* AlB₇P₈ (Pmm2), under an applied pressure of 2 GPa: r2SCAN+D3(BJ) longest distance from B to its first shell of neighbours 1.910 Å, change in volume -6.497 %
* CsPbBrCl₂ (P4/mmm), (100) in-plane biaxial strain of -3%: r2SCAN hole mass (harmonic mean over directions) 0.168 m_e, energy relative to the unstrained cell 15.15 meV/atom, mean in-plane stress, positive in tension -2.171 GPa
* Mn₂V₂Ta₂O₉ (P-3c1): r2SCAN largest spin moment on one atom 4.480 μB
* TiMoC₂ (R-3m), ε_[0001] = -1.2%, uniaxial: PET-MAD-S 1.6 (machine-learned potential) volume 10.1 Å³ per atom
* TiSi₄C₅ (R3m), (0001) in-plane biaxial strain of -2%: GFN1-xTB (tight binding) electron effective mass 1.84 electron masses
* NbNi3 (Pmmn): LDA density of states within about 0.2 eV of the Fermi level 0.652 states/eV per atom
* ScLuO₃ (P3m1), (0001)-plane biaxial strain: +2.4%, cell clamped out of plane: HSE06 computed smallest direct gap 5.633 eV
* PbSnS₂, atomically thin sheet, +1.5% in-plane biaxial strain: RPBE (remark: doubtful) ionization energy 4.97 eV